First-principles data

Crystal	Symmetry	System	Functional	Result
Pd2GeBi	Cm, #8	-0.5% uniaxial strain along [100]	PW91	density of states within about 0.2 eV of the Fermi energy 0.352 states/eV per atom
AlIn3Sb3As	Pmmm, #47	+0.8% uniaxial strain along [100]	DFT (PBE)	density of states within about 0.2 eV of the Fermi energy 0.540 states/eV per atom; ΔE vs. the undeformed cell 0.280 meV/atom; uniaxial stress (+ tensile, − compressive) 0.345 GPa